* bare (10-10)-oriented AlN surface, ordered monolayer of the carboxylic acid C7HF5O2 (R-COOH → RCOO* + H*, R = pentafluorophenyl, H* on a surface anion): r2SCAN+rVV10 on rev-vdW-DF2 geometries (remark: this kind of calculation missed its lab check) SAM packing density with the lowest energy per adsorbate (2.59 vs 3.24 vs 4.32) 3.24 molecules/nm²
* clean monoclinic ZrO2(001), ordered monolayer of the thiol C18H38S (R-SH → RS* + H*, R = octadecyl, H* on a surface anion): rev-vdW-DF2 (remark: this kind of calculation missed its lab check; at one density or more, includes a rearrangement of the surface) packing density with the lower energy per molecule (2.48 vs. 3.73) 3.73 molecules/nm²
* hydroxylated rutile SnO2(110), with 4.7 terminal OH and 4.7 bridging OH per nm², ordered monolayer of the silanetriol C4H12O3Si (O-H* + R-Si(OH)3 → O-Si(OH)2R* + H2O, R = butyl): rev-vdW-DF2 (remark: this kind of calculation missed its lab check; sensitive to the slab's thickness; the silanes aren't cross-linked; at one density or more, includes a rearrangement of the surface) packing density with the lower energy per molecule (3.11 vs. 4.66) 3.11 molecules/nm²
* bare TiC(100), ordered monolayer of the carboxylic acid C13H26O2 (R-COOH → RCOO* + ½ H2, R = dodecyl): BEEF-vdW on rev-vdW-DF2 geometries (remark: this kind of calculation missed its lab check) SAM packing density with the lowest energy per adsorbate (3.57 vs 4.29 vs 5.36) 4.29 molecules/nm²